Simulation summary

At the r2SCAN level, an O atom (bonded to 1 Ga and 3 Zn; 3.04 Å from the defect) at an O vacancy holding one H (charge -1; as H on metal; the missing O was bonded to 1 Ga and 3 Zn; nearest metals Ga at 1.8 Å, Zn at 2.1 Å, Zn at 2.2 Å, Zn at 2.8 Å and Zn at 3.2 Å) in amorphous oxide of Ga and Zn in the atomic ratio 1:2 (remark: such values missed their lab check; a learned potential made the glass; metals trap two of the electrons, and in HSE06 such forms are almost never as stable as charge +1) shows a ¹⁷O QCC (C_Q) of -2.04 MHz and an electric-field-gradient (EFG) asymmetry η of 0.71.

At the LDA level, Ca,W-codoped polar orthorhombic Hf₀.₅Zr₀.₅O₂ (Pca2₁) with 3.12% Ca and 3.12% W on the cation sites (fully relaxed, one Hf₁₅Zr₁₅CaWO₆₄ special quasirandom structure (SQS), single-domain, x_1 along the long axis and x_3 along P, with P referenced to fluorite) (remark: not checked against measurements) shows an elastic stiffness coefficient c11 (Voigt notation) of 394 GPa, an elastic stiffness coefficient c22 (Voigt notation) of 393 GPa, an elastic stiffness coefficient c33 (Voigt notation) of 373 GPa, an elastic stiffness coefficient c23 (Voigt notation) of 133 GPa, an elastic stiffness coefficient c13 (Voigt notation) of 125 GPa and an elastic stiffness coefficient c12 (Voigt notation) of 160 GPa.

According to LDA, antipolar orthorhombic Pbca Hf₀.₅Zr₀.₅O₂ with cation fractions of 6.25% strontium and 6.25% tungsten (fully relaxed, single Hf₁₄Zr₁₄Sr₂W₂O₆₄ SQS) (remark: not checked against measurements) has a total energy relative to the ferroelectric orthorhombic phase (Pca21) of -14.9 meV per formula unit.

According to r2SCAN+rVV10 on rev-vdW-DF2 geometries, an ordered monolayer of the carboxylic acid C7H6O2 (R-COOH → RCOO* + H*, R = phenyl, H* on a surface anion) on uncoated wurtzite-phase ZnO (101̄0) (coverage 3.98 molecules nm⁻², 2 per surface cell) (remark: this kind of calculation missed its lab check; such changes were mostly too negative) has a WF shift vs. uncoated substrate (flat-band vacuum-level step) of -0.71 eV.

According to optB86b-vdW on r2SCAN geometries, a magnesium atom occupying a tungsten lattice site in W₂C (ditungsten carbide) (P3̄1m) (element-rich limits at μi = μi(pure element) or where a vacancy formation energy reaches zero, other compounds neglected) (remark: not checked against measurements) has a Mg impurity formation energy in the W-rich limit, referenced to bulk Mg of 0.17 eV and a Mg impurity formation energy in the C-rich limit, referenced to bulk Mg of 0.09 eV.

According to HSE06, the complex formed by a boron atom occupying a magnesium lattice site and a nitrogen atom occupying an oxygen lattice site in MgO (magnesium oxide) (Fm3̄m) (charge -1, spin 1/2, about Cs symmetry, nucleus: Mg with 5 O at 2.02 to 2.15 Å, 1 N at 2.09 Å and 1 B at 2.38 Å, 2.38 Å from the atom with the most spin) (remark: this charge is never the stable one) has a CQ(²⁵Mg) of -7.48 MHz, an EFG asymmetry (Vxx − Vyy)/Vzz of 0.65, a Voronoi spin population of the atom of 0.009 electrons, a s-orbital spin population in the atom's PAW sphere of 0.002 electrons and an integrated d spin density inside the atomic PAW sphere of 0.001 electrons.

At the r2SCAN+rVV10 level, zinc-blende-type AlN alloyed with Zn and Mo at cation fractions of 25% and 8.33%, respectively (fully relaxed, single Al₃₂Zn₁₂Mo₄N₄₈ SQS) (remark: not checked against measurements; an electronic state is unsure; a structure has almost no gap, so the k-mesh may be too coarse) shows a relative energy with respect to the wurtzite phase of -26.0 meV per formula unit.

According to ωB97X-D3(BJ), the gas-phase ligand exchange Ru(CH2CHCH2)2(cod) + SiH2Cl2 → Ru(CH2CHCH2)(cod)Cl + SiH2ClCH2CHCH2 (cod: 1,5-cyclooctadiene) has a length of the newly formed Ru–Cl bond in the first product of 2.35 angstrom, a MBO(Ru–Cl) for the new bond in the first product of 0.82, a Hirshfeld charge q(Ru) in the first product of 0.41 e, a length of the newly formed Si–C bond in the second product of 1.87 angstrom, a Si–C Mayer bond order in the second product (new bond) of 1.05 and a q_Hirshfeld(Si) in product 2 of 0.34 e.

At the rev-vdW-DF2 level, the reaction Al(iPr-amd)I* → AlI* + iPr-amd* on Al-terminated NiAl(100) (iPr-amd: N,N'-diisopropylacetamidinate) (remark: this method missed its lab check; DFT didn't follow the whole path) shows a forward activation barrier from the adsorbed reactant of 0.93 eV.

At the optB88-vdW//rev-vdW-DF2 level, the reaction Ru(EtCp)2* → Ru(EtCp)* + (EtCp)* on Al/Ru-terminated RuAl(110) (remark: the same calculation in rev-vdW-DF2 missed its lab check; the saddle is mainly another motion than the bond's breaking) shows a forward activation barrier from the adsorbed reactant of 1.93 eV and an Ea,app (from the gas-phase reactant) of 0.58 eV.

According to r2SCAN on r2SCAN+rVV10 geometries, a Cl atom (bonded to 3 Co of the surface; one of 2 alike) of reacted SOCl2 (split into S (on Co), O (on Co) and 2 × Cl (on Co)) on bare Co(0001) (coverage 1.19 per nm²) (remark: other products may be lower) has a ground-state q_Bader(Cl) of -0.53 e, a Bader atomic charge q(Cl) in the core-hole final state, hole charge counted of -0.04 e and a core-hole-induced increase in the adsorbate's Bader electron count (overestimates CT) of 0.58.

According to r2SCAN, an O atom (bonded to 1 Ga and 2 Zn; 3.04 Å from the defect) at an O vacancy holding one H (charge +1; as H on metal; the missing O was bonded to 1 In and 2 Ga; nearest metals Ga at 1.7 Å, In at 2.7 Å, Ga at 2.9 Å, Ga at 3.0 Å and Zn at 3.1 Å) in amorphous In-Ga-Zn oxide (In:Ga:Zn = 1:2:1) (remark: such values missed their lab check; a learned potential made the glass) has a ¹⁷O QCC (C_Q) of 5.08 MHz and an electric-field-gradient (EFG) asymmetry η of 0.58.

At the ωB97M-V/C-PCM//B3LYP-D4 level, aqueous Al-N scission with OH⁻ as the etching species (AlCl₂(H₂O)-NHAl(OH)₂(H₂O) cluster for AlN) (hydrolysis reaction, 3 additional explicit waters, etchant concentration 1 mol/L) (remark: this method missed its lab check; the change with temperature is unreliable; the metal has fewer neighbors than in many solids, so may react far more easily than its film; the metal may hold too few waters; ωB97M-V's barriers on metals are below measured ones; forms with a further bridge, which can be much lower, were left out) shows a log10 of the per-bond transition state theory rate in s⁻¹ at 80 °C in 1 M etchant of 8.6.

At the HSE06 on r2SCAN+rVV10 geometries level, wurtzite ZnO alloyed with Cd at 25% of the cation sites (film orientation (0001), biaxial strain +2%, one Zn₃₆Cd₁₂O₄₈ SQS, switching path: uniform, via layered hexagonal) shows a calculated E_gap (at the transition state) of 2.2 eV.

At the r2SCAN+rVV10 level, a C atom (in C5H7O2; bonded to H and 2 C, and to Ir of the surface) of the adsorbed product of the step Cu(acac)2 → Cu(acac)* + acac* on bare Ir(111) (coverage 0.98 per nm²) (remark: the product may have lower forms) shows an internuclear distance of the carbon-hydrogen bond of 1.09 angstrom, a C–C bond length of 1.47 angstrom, a d(C–Ir_surf) of 2.17 angstrom and a height above the topmost non-hydrogen atom of the adsorbate-free surface of 2.3 angstrom.

According to r2SCAN, Mg on Ga's site next to Si on Ga's site in wurtzite GaN (P63mc) (charge 0, atom: Mg with 4 N at 2.02 to 2.09 Å, part of the defect) has a Mg Bader charge q (ground state) of 1.62 e.

According to transition-state theory with Eckart tunneling on ωB97M-V//ωB97X-D3(BJ), the vapor-phase oxidative addition (OA) step Rh(CH₂CHCH₂)(CO) + SiH₂Cl₂ → Rh(CH₂CHCH₂)(SiH₂Cl)Cl(CO) (remark: this method missed its lab check on rates; part of the path wasn't followed, so the barrier may be higher; a lower saddle may exist; overstated, as the saddle lies below the reactants; may be far slower at low pressure) has a log₁₀ of the second-order rate constant (cm³ molecule⁻¹ s⁻¹) in the infinite-pressure limit at 100 °C of -9.6, a log₁₀ of the second-order rate constant (cm³ molecule⁻¹ s⁻¹) in the infinite-pressure limit at 200 °C of -9.8, a log₁₀ of the second-order rate constant (cm³ molecule⁻¹ s⁻¹) in the infinite-pressure limit at 300 °C of -10.5 and a log₁₀ of the second-order rate constant (cm³ molecule⁻¹ s⁻¹) in the infinite-pressure limit at 400 °C of -11.1.

At the HSE06 level, a palladium atom occupying a gallium lattice site in 3C-gallium phosphide (overall spin moment 2 μB when the defect charge is +1, 3 μB when it is 0) (remark: the spin is unsure; such values missed their lab check) shows a luminescence band width at 0 K for capture of an electron by the defect with charge +1 of 0.13 eV.

At the r2SCAN with semicore states level, an O atom (bonded to 1 Ga and 2 Zn at 1.80 to 1.95 Å) in amorphous oxide of Ga and Zn in the atomic ratio 2:1 (defect-free quenched configuration #8) (remark: such values missed their lab check; a learned potential made the glass) shows a ¹⁷O QCC (C_Q) of 4.86 MHz.

According to rev-vdW-DF2, MoCp(NO) adsorbed on Mo(111) (remark: some starts fell apart, so it may be short-lived) has a Mo–N bond length in the adsorbate of 2.08 angstrom, a Mo–O bond length in the adsorbate of 2.11 angstrom and a N–O bond length in the adsorbate of 1.48 angstrom.

According to G0W0 from r2SCAN + r2SCAN+rVV10 relaxation energies, silicon at an interstitial site in ordered AlSb₀.₅As₀.₅ (P4̄m2) (atomically ordered alloy) (remark: a lower state may be missing; spin-orbit coupling matters here, and is left out; not converged with the cell's size; not checked against measurements) has a (0/2+) transition level above the valence band of 1.00 eV.

At the HSE06 level, an O atom (bonded to 2 Si at 1.59 to 1.70 Å with an angle of 161°; 2.4 Å from the defect's centre; 0.4 Å into the Si0.75Ge0.25 from the interface) at a Ge vacancy (charge 0; 2.1 Å into the Si0.75Ge0.25 from the interface) in a stack of SiO₂/Si₀.₇₅Ge₀.₂₅(001) stack with the Si₀.₇₅Ge₀.₂₅ coherently strained to silicon (remark: one small model of the interface; the alloy is an ordered stand-in) shows a ground-state IAO charge of O of -0.94 e.

According to r2SCAN+rVV10 on rev-vdW-DF2 geometries, an ordered monolayer of the phosphonic acid C4H11O3P (R-PO(OH)2 → RPO3H* + H*, R = butyl, H* on a surface anion) on bare rutile SnO₂(110) (remark: not checked against measurements; sensitive to the slab's thickness; a small difference, which magnifies errors; at one density or more, a proton has passed between the heads, so the equation gives their average form; at one density or more, protons moved, so the layer isn't quite the equation's product) has a ΔE_rxn per additional molecule for a coverage change from 2.33 to 3.11 nm⁻² (exothermic if negative) of -2.2 eV.

At the optB88-vdW//rev-vdW-DF2 level, the reaction Ru(chd)(CO)3* → Ru(chd)(CO)2* + CO* on Ru(10-15) precovered with 5.9 O per nm² (1.69 nm² cell, chd: 1,3-cyclohexadiene) (remark: the same calculation in rev-vdW-DF2 missed its lab check on clean surfaces' barriers; a ligand is bound by another atom than usual; the layer rearranges into a higher form than its reference, and a lower one may exist; an adsorbed state may be short-lived; the search may have missed a lower arrangement of the layer) shows a forward activation barrier from the adsorbed reactant of 0.06 eV.

At the CCSD(T)//ωB97X-D3(BJ) level, the gas-phase dissociative ionization e⁻ + Ta(NtBu)(OH) → Ta(OH)⁺ + NtBu + 2 e⁻ (remark: not checked against measurements; a large triples correction; a ground state's spin is unsure) shows a thermochemical reaction threshold ΔE(0 K) of 13.20 eV.

According to HSE06, a nickel atom occupying a hafnium lattice site in zircon-type hafnium silicate (charge -2, spin 1, about C2v symmetry, nucleus: O with 1 Si at 1.61 Å, 1 Hf at 2.16 Å and 1 Ni at 2.20 Å, 2.2 Å from the atom with the most spin, mean of 2 alike) (remark: the sign means little, as η is near 1) has a ¹⁷O NQCC of -2.83 MHz and an EFG asymmetry (Vxx − Vyy)/Vzz of 0.97.

At the RPBE on r2SCAN+rVV10 geometries level, one iridium atom on an unsupported 1T-PtSe₂ monolayer with two selenium vacancies, one on each side, at the closest possible distance (remark: not checked against measurements; leaving the opening costs more; a lower state that displaces an atom of the sheet isn't counted) shows a through-plane migration barrier across the sheet from the deepest site of 1.36 eV.

According to HSE06 ΔSCF, an O atom (bonded to 3 Zr at 2.03 to 2.22 Å; 1.6 Å from the defect's centre; 1.9 Å into the amorphous ZrO2 from the interface) at an O vacancy (charge +2; 2.8 Å into the amorphous ZrO2 from the interface) in a stack of non-crystalline ZrO₂ layer over a non-crystalline SiO₂ underlayer (remark: atoms' shifts narrowly missed their lab check; one small model of the interface; includes a wider rearrangement of the stack; atoms move off their sites) has an oxygen 1s binding energy minus its average over the interior of the amorphous ZrO₂ lacking the defect of 0.50 eV.

According to HSE06, Zr on Y's site next to a vacancy of Y in cubic Y2O3 (Ia-3) (charge -1, spin 1/2, on the Y site with 6 O at a mean 2.28 Å and the Y site with 6 O at a mean 2.28 Å, about C1 symmetry, nucleus: Y with 6 O at 2.11 to 2.40 Å, 2.4 Å from the atom with the most spin) (remark: this charge is never the stable one; the isotropic part lacks core polarization) has an yttrium-89 principal hyperfine coupling closest to zero of 3.86 MHz, an intermediate-magnitude principal value of the ⁸⁹Y hyperfine tensor of 5.81 MHz and an yttrium-89 principal hyperfine coupling of greatest magnitude of 6.17 MHz.

At the LAK on r2SCAN geometries level, a Ga atom (bonded to 5 O at 1.91 to 2.03 Å) in amorphous oxide of In and Ga in the atomic ratio 1:2 (defect-free quenched configuration #3) (remark: such values missed their lab check; a learned potential made the glass) shows a nuclear quadrupole coupling constant C_Q of ⁷¹Ga of 15.7 MHz.

At the transition-state theory on PBE0-D3(BJ) on r2SCAN+rVV10 geometries level, one Xe atom in amorphous GeS2 (remark: not checked against measurements; a learned potential made the glass; uncertain by an order of magnitude or more; a real film may be far more permeable; in some cells the barrier is only a lower bound for its path, or the top is approximate, as no saddle converged) shows a log10 permeability in mol/(m s Pa) at 25 °C (dilute-gas limit, median of 5 cells) of -26.1, a log10 permeability in mol/(m s Pa) at 200 °C (dilute-gas limit, median of 5 cells) of -21.7 and a log10 permeability in mol/(m s Pa) at 400 °C (dilute-gas limit, median of 5 cells) of -19.5.

At the rev-vdW-DF2 level, the reaction CO* → C* + O* on Al/Co-terminated CoAl(110) precovered with 6.6 AlCl per nm² (periodic surface cell of 0.91 square nanometres) (remark: this method missed its lab check on clean surfaces' barriers; any barrier to entering the layer is left out) shows an Ea,app (from the gas-phase reactant) of -0.07 eV.